Compound, Symmetry, System, Method, Static relative permittivity
Be2ZnCdSe4, Pm, -, GGA-PBEsol, 9.6
HfSnO4, No. 15, "+1.5% biaxial strain in the (100) plane, other dimensions held", r²SCAN, 22.0